Calculated properties

| compound | symmetry | theory | volume [Å³ per atom] |
|---|---|---|---|
| MnMg2Br6 | No. 148 | r2SCAN+rVV10 | 26.5 |